MACE-MPA-0 (machine-learned potential) predicts that Pd3Sn4 [C2/m] has an isotropic shear modulus μ (Hill approximation) of 27.61 GPa, a polycrystalline Young's modulus (Hill) of 74.71 GPa, a νH of 0.353, a speed of sound (longitudinal, polycrystalline) of 3.699 km s⁻¹, an isotropic aggregate VS of 1.763 km s⁻¹ and a θD from elastic constants of 213.3 K.

PET-OMAD-S+D3(BJ) (machine-learned potential) predicts that MgHgGe₂As₃P [P1] has an isotropic shear modulus μ (Hill approximation) of 24.80 GPa, a polycrystalline Young's modulus (Hill) of 65.85 GPa, a νH of 0.328, a speed of sound (longitudinal, polycrystalline) of 4.163 km s⁻¹, an isotropic aggregate VS of 2.107 km s⁻¹ and a θD from elastic constants of 246.4 K.

MACE-MPA-0 (machine-learned potential) predicts that Y2CuZnAs2O2 [P-4m2] has an isotropic shear modulus μ (Hill approximation) of 37.38 GPa, a polycrystalline Young's modulus (Hill) of 98.99 GPa, a C11 of 167.7 GPa, a C12 of 61.69 GPa, a C13 of 65.48 GPa and a C33 of 128.8 GPa.

MACE-MPA-0+D3(BJ) (machine-learned potential) predicts that Be₂Hg₄Te₅Se [Cm] has an isotropic shear modulus μ (Hill approximation) of 16.34 GPa, a polycrystalline Young's modulus (Hill) of 44.07 GPa, a maximum zone-centre phonon frequency ω_max of the modelled cell of 463.7 cm⁻¹, a BeHg₂Te₃–BeHg₂Se₃ mixing energy (Cmc21 endmembers as reference) of 1.756 meV per atom, a νH of 0.348 and a speed of sound (longitudinal, polycrystalline) of 3.090 km s⁻¹.